[DFT-r2SCAN] InGaZnO4 in a low-density amorphous state at 5.24 g/cm³, In atom (bonded to 5 O; 2.74 Å from the defect) at interstitial H (charge +1; as a hydroxyl; nearest metals Zn at 2.5 Å, In at 2.7 Å, Ga at 3.2 Å, Ga at 3.4 Å and Zn at 3.5 Å) (remark: such values missed their lab check, which had only other elements; a learned potential made the glass): quadrupole coupling C_Q of ¹¹⁵In = 296 MHz, field-gradient asymmetry η = 0.50